Tin on the gallium site (Sn_Ga) in monoclinic Ga2O3 (octahedral Ga site, +1 charge state, free-carrier scattering neglected, directionally averaged) was studied in HSE06 (partly with r2SCAN force constants) + T-matrix and Boltzmann transport (remark: the same calculation in r2SCAN missed its lab check on dopants that give free carriers; the defect's scattering is probably a little low), where its lattice thermal conductivity at 300 K (1e17 defects/cm³) equals 16.2 W/(m K), its lattice thermal conductivity at 300 K (1e18 defects/cm³) equals 16.2 W/(m K), its lattice thermal conductivity at 300 K (1e19 defects/cm³) equals 16.2 W/(m K), its lattice thermal conductivity at 300 K (1e20 defects/cm³) equals 15.4 W/(m K) and its lattice thermal conductivity at 300 K (1e21 defects/cm³) equals 11.8 W/(m K).
Se on O's site in α-Al2O3 (space group R-3c) (neutral, averaged over directions) was studied in r2SCAN + T-matrix and Boltzmann transport (remark: this method missed its lab check), where its lattice thermal conductivity at 300 K (1e17 defects/cm³) equals 39.5 W/(m K), its lattice thermal conductivity at 300 K (1e18 defects/cm³) equals 39.3 W/(m K), its lattice thermal conductivity at 300 K (1e19 defects/cm³) equals 37.5 W/(m K), its lattice thermal conductivity at 300 K (1e20 defects/cm³) equals 28.0 W/(m K) and its lattice thermal conductivity at 300 K (1e21 defects/cm³) equals 13.7 W/(m K).
Hydrogen in an interstitial position (H_i) in wurtzite GaN (direction-averaged, defect charge +1, carrier-phonon scattering not included) was studied in r2SCAN + T-matrix and Boltzmann transport (remark: this method missed its lab check on dopants that give free carriers; the defect's scattering is probably a little low; rough, as an atom is too loosely held to be harmonic), where its lattice thermal conductivity at 300 K (1e17 defects/cm³) equals 239 W/(m K), its lattice thermal conductivity at 300 K (1e18 defects/cm³) equals 231 W/(m K), its lattice thermal conductivity at 300 K (1e19 defects/cm³) equals 189 W/(m K), its lattice thermal conductivity at 300 K (1e20 defects/cm³) equals 101 W/(m K) and its lattice thermal conductivity at 300 K (1e21 defects/cm³) equals 39.4 W/(m K).
Within HSE06 (partly with r2SCAN force constants) + T-matrix and Boltzmann transport, tungsten on the gallium site (W_Ga) in zinc-blende GaP (space group #216) (defect charge -1, concentration 1e20 cm⁻³, carrier-phonon scattering not included) (remark: the same calculation in r2SCAN missed its lab check on dopants that give free carriers; from a small supercell, whose images affect the defect strongly) is found to have a lattice thermal conductivity at 300 K (with only the defect's mass change) of 39.0 W/(m K).
Molybdenum on the carbon site (Mo_C) in 4H-SiC (4H crystal, +2 charged defects at 1E20 cm^-3, Mo relaxes away from the C h-site, interstitial-like with an adjacent vacancy, no scattering by free electrons or holes, direction-averaged) was studied in r2SCAN + T-matrix and Boltzmann transport (remark: this method missed its lab check on dopants that give free carriers; the defect's scattering is probably a little low), where its lattice thermal conductivity at 300 K (with only the defect's force-constant change) equals 158 W/(m K).
Within r2SCAN + T-matrix and Boltzmann transport, Ta on Sn's site in rutile SnO2 (space group P42/mnm) (charge +1, no free-carrier scattering, 1e20 defects/cm³, averaged over directions) (remark: this method missed its lab check on dopants that give free carriers) is found to have a lattice thermal conductivity at 300 K (with only the defect's mass change) of 42.4 W/(m K).
Within PBEsol (partly with r2SCAN force constants) + T-matrix and Boltzmann transport, La on C's site in C (space group Fd-3m) (charge +1, no free-carrier scattering) (remark: the same calculation in r2SCAN missed its lab check on dopants that give free carriers; rough, as it's largely extrapolated to long waves; from a small supercell, whose images affect the defect strongly) is found to have a lattice thermal conductivity at 300 K (1e21 defects/cm³) of 88.4 W/(m K).
O on As's site in zinc-blende GaAs (space group F-43m) (charge -1, O relaxed off the site, no free-carrier scattering) was studied in r2SCAN + T-matrix and Boltzmann transport (remark: this method missed its lab check on dopants that give free carriers; the defect's scattering is probably a little low; rough, as a distortion around the defect is nearly unstable), where its lattice thermal conductivity at 300 K (1e17 defects/cm³) equals 42.3 W/(m K), its lattice thermal conductivity at 300 K (1e18 defects/cm³) equals 40.5 W/(m K), its lattice thermal conductivity at 300 K (1e19 defects/cm³) equals 31.7 W/(m K), its lattice thermal conductivity at 300 K (1e20 defects/cm³) equals 14.4 W/(m K) and its lattice thermal conductivity at 300 K (1e21 defects/cm³) equals 3.88 W/(m K).
Within HSE06 (partly with r2SCAN force constants) + T-matrix and Boltzmann transport, cadmium on the aluminum site (Cd_Al) in wurtzite AlN (direction-averaged, defect charge -1, carrier-phonon scattering not included) (remark: the same calculation in r2SCAN missed its lab check on dopants that give free carriers; the defect's scattering is probably a little low; from a small supercell, whose images affect the defect strongly) is found to have a lattice thermal conductivity at 300 K (1e17 defects/cm³) of 338 W/(m K), a lattice thermal conductivity at 300 K (1e18 defects/cm³) of 321 W/(m K), a lattice thermal conductivity at 300 K (1e19 defects/cm³) of 260 W/(m K), a lattice thermal conductivity at 300 K (1e20 defects/cm³) of 132 W/(m K) and a lattice thermal conductivity at 300 K (1e21 defects/cm³) of 38.8 W/(m K).
Mg on Al's site in zinc-blende AlAs (space group F-43m) (charge -1, no free-carrier scattering, 1e20 defects/cm³) was studied in HSE06 (partly with r2SCAN force constants) + T-matrix and Boltzmann transport (remark: the same calculation in r2SCAN missed its lab check on dopants that give free carriers; the defect's scattering is probably a little low), where its lattice thermal conductivity at 300 K (free paths limited by boundaries to 20 nm) equals 7.68 W/(m K), its lattice thermal conductivity at 300 K (free paths limited by boundaries to 100 nm) equals 17.8 W/(m K) and its lattice thermal conductivity at 300 K (free paths limited by boundaries to 1000 nm) equals 36.3 W/(m K).
Within PBEsol (partly with r2SCAN force constants) + T-matrix and Boltzmann transport, tin on the magnesium site (Sn_Mg) in MgO (space group #225) (defect charge +2, concentration 1e20 cm⁻³, carrier-phonon scattering not included) (remark: the same calculation in r2SCAN missed its lab check on dopants that give free carriers; the defect's scattering is probably a little low) is found to have a lattice thermal conductivity at 300 K (with only the defect's force-constant change) of 47.3 W/(m K).
Within HSE06 (partly with r2SCAN force constants) + T-matrix and Boltzmann transport, vanadium on the zinc site in ZnInGaO4 (space group #160) (ordered cell, q = +3, no phonon-electron scattering, n_def = 1e20 cm⁻³, isotropic average) (remark: the same calculation in r2SCAN missed its lab check on dopants that give free carriers; the defect's scattering is probably a little low; the real, disordered material conducts heat much less well) is found to have a lattice thermal conductivity at 300 K (with only the defect's force-constant change) of 17.3 W/(m K).
Iron in an interstitial position (Fe_i) in Ge-I (charge state +1, 3 unpaired electrons, free-carrier scattering neglected) was studied in HSE06 (partly with r2SCAN force constants) + T-matrix and Boltzmann transport (remark: the same calculation in r2SCAN missed its lab check on dopants that give free carriers; leaves out scattering by the defect's spin or reorientation; rough, as its electronic state depends on the k-points; rough, as an atom is too loosely held to be harmonic), where its lattice thermal conductivity at 300 K (1e17 defects/cm³) equals 66.3 W/(m K), its lattice thermal conductivity at 300 K (1e18 defects/cm³) equals 64.8 W/(m K), its lattice thermal conductivity at 300 K (1e19 defects/cm³) equals 57.8 W/(m K), its lattice thermal conductivity at 300 K (1e20 defects/cm³) equals 38.1 W/(m K) and its lattice thermal conductivity at 300 K (1e21 defects/cm³) equals 15.7 W/(m K).
Within r2SCAN + T-matrix and Boltzmann transport, indium on the silicon site (In_Si) in beta-Si3N4 (charge state -3, off-site In (interstitial–vacancy-like), free-carrier scattering neglected, defect concentration 1×10²⁰ cm⁻³, directionally averaged) (remark: this method missed its lab check on dopants that give free carriers; the defect's scattering is probably a little low; this method makes the pure crystal's conductivity far too high) is found to have a lattice thermal conductivity at 300 K (free paths limited by boundaries to 20 nm) of 15.2 W/(m K), a lattice thermal conductivity at 300 K (free paths limited by boundaries to 100 nm) of 25.9 W/(m K) and a lattice thermal conductivity at 300 K (free paths limited by boundaries to 1000 nm) of 38.4 W/(m K).
Within r2SCAN + T-matrix and Boltzmann transport, Si on Al's site in zinc-blende AlP (space group F-43m) (charge +1, no free-carrier scattering, 1e20 defects/cm³) (remark: this method missed its lab check on dopants that give free carriers; the defect's scattering is probably a little low) is found to have a lattice thermal conductivity at 300 K (with only the defect's force-constant change) of 88.7 W/(m K).
Sulfur on the oxygen site (S_O) in wurtzite ZnO (direction-averaged, at a neutral defect density of 1e20 cm^-3) was studied in r2SCAN + T-matrix and Boltzmann transport (remark: this method missed its lab check), where its lattice thermal conductivity at 300 K (free paths limited by boundaries to 20 nm) equals 9.93 W/(m K), its lattice thermal conductivity at 300 K (free paths limited by boundaries to 100 nm) equals 18.5 W/(m K) and its lattice thermal conductivity at 300 K (free paths limited by boundaries to 1000 nm) equals 29.4 W/(m K).